a free-standing (111) film of 5 cation layers cut from cubic (Fm-3m) ZrO2, with 1 HF taken up on each face per 45 Å² cell | r2SCAN+rVV10 (remark: not checked against measurements; the film left that phase as it relaxed, and what it became depends on the search) | cation interlayer distance d_1,2, counted from the surface and averaged over the two sides of the slab: 2.993 Å | cation interlayer distance d_2,3, counted from the surface and averaged over the two sides of the slab: 2.987 Å
reaction Ru(C6H6)(chd)* → Ru(cyclo[CH2CHCHCHCHCH])(C6H6)* + H* on Al-terminated RuAl(100) precovered with 6.2 CH3 per nm², 1.61 nm² cell, chd: 1,3-cyclohexadiene | RPBE//rev-vdW-DF2 (remark: the reactant is unbound in this method, so this means little) | forward activation barrier from the adsorbed reactant: 0.95 eV